Calculated properties

| Crystal | Symmetry | System | Theory | Remark | Surface energy γ [J m-2] |
|---|---|---|---|---|---|
| Cu2GePd6 | C2/m, No. 12 | (100) facet, 8.0 Å film | optB86b-vdW | doubtful: it includes the strain energy of another functional's geometry | 1.85 |
| CuGe2O7Sr2 | P-42_1m, No. 113 | (100) facet, 8.3 Å film | r²SCAN+D3(BJ) | - | 1.78 |
| BaCaSb | P4/nmm, No. 129 | (100) facet, 7.4 Å film | r2SCAN meta-GGA | - | 0.47 |
| Ga2OTi6 | Fm-3m, No. 225 | (111) facet, 13.9 Å film | SG4 | doubtful: it includes the strain energy of another functional's geometry | 2.46 |